Calculations on MoF6 adsorbed on hydroxylated (-111) surface of monoclinic HfO2 with terminal and bridging OH coverages of 2.3 and 2.3 nm⁻², respectively (1.31 nm² supercell) with transition-state theory on HSE06-D3(BJ)//r²SCAN+rVV10 (remark: not checked against measurements; includes a rearrangement of the surface; the adsorbed molecule has a nearly broken bond; the reference surface relaxed to a lower form) yield an activation energy of non-dissociative desorption at 250 °C (Arrhenius) of 2.43 eV, a common logarithm of k_des in s⁻¹ for the molecularly adsorbed species leaving intact at 150 °C of -10.1, a common logarithm of k_des in s⁻¹ for the molecularly adsorbed species leaving intact at 250 °C of -4.6, a common logarithm of k_des in s⁻¹ for the molecularly adsorbed species leaving intact at 350 °C of -0.9 and a common logarithm of k_des in s⁻¹ for the molecularly adsorbed species leaving intact at 450 °C of 1.8.